First-principles data

Within rev-vdW-DF2//r2SCAN+rVV10, the etch step *In + *AsH2 + HBr(g) → *In-Br + AsH3(g) (HBr turning AsH2 into AsH3; once the site has reacted with 2 HBr) on (110) face of InAs with no preadsorbed species (cell area 1.57 nm²) (remark: not checked against measurements) is found to have an initial-state adsorption energy Ead (negative for binding) of -0.54 eV, an overall reaction energy (isolated reactants to isolated products) of -0.74 eV, a ΔEr for the most favorable site identified (isolated reactants → isolated products) of -0.98 eV and an energy of reaction from infinitely separated reactants to surface-bound products prior to desorption of -0.52 eV. The reaction Ge-H* + ZnEt2 → Ge-Et* + ZnHEt (ligand's swap with surface hydrogen) on Ge(100)-(2×1), with one H on each dimer atom (1.28 nm² cell) was studied in RPBE//r2SCAN+rVV10 (remark: not checked against measurements), where its pre-reaction adsorption energy, negative when bound equals 0.48 eV, its reaction energy ΔE, separated reactants → separated products equals 0.01 eV, its energy of the separated products relative to the separated reactants, at the best site found equals 0.06 eV, its E_rxn with the gaseous product still adsorbed, relative to the separated reactants equals 0.27 eV and its ΔE_des of the gaseous product equals -0.26 eV. Within ωB97M-V//r2SCAN+rVV10, the reaction O-Co(iPr-amd)* + NH3 → O-Co(NH2)* + HiPr-amd (co-reactant's ligand exchange; following O-H* + Co(iPr-amd)2 → O-Co(iPr-amd)* + HiPr-amd; the grafted Co is bonded to one O and one OH of the surface; iPr-amd = N,N'-diisopropylacetamidinato) on α-cristobalite SiO2(101) with 4.9 single silanols per nm² (1.63 nm² cell) (remark: not checked against measurements; the reference surface isn't in its lowest form; the reference surface relaxed to a lower form) is found to have a pre-reaction adsorption energy, negative when bound of -0.93 eV, a reaction energy ΔE, separated reactants → separated products of 1.25 eV, an energy of the separated products relative to the separated reactants, at the best site found of 0.96 eV, an E_rxn with the gaseous product still adsorbed, relative to the separated reactants of -0.49 eV and a ΔE_des of the gaseous product of 1.74 eV. Within RPBE//r2SCAN+rVV10, the reaction O-H* + Ta(NMe2)5 → O-Ta(NMe2)4* + HNMe2 (first ligand exchange) on hydroxylated wurtzite ZnO(0001), OH_br density = 5.6 nm⁻² (br = bridging) (1.08 nm² supercell) (remark: not checked against measurements; the polar slab has an unscreened field) is found to have a pre-reaction adsorption energy, negative when bound of 1.13 eV, a reaction energy ΔE, separated reactants → separated products of 0.62 eV, an energy of the separated products relative to the separated reactants, at the best site found of -0.62 eV, an E_rxn with the gaseous product still adsorbed, relative to the separated reactants of 1.17 eV and a ΔE_des of the gaseous product of -0.56 eV.